DFT results

HSE06 hybrid DFT run on ordered IrSbSe0.5S0.5 (space group P2_1) finished: IrSbSe–IrSbS mixing energy (P213 endmembers as reference) = 11.84 meV atom⁻¹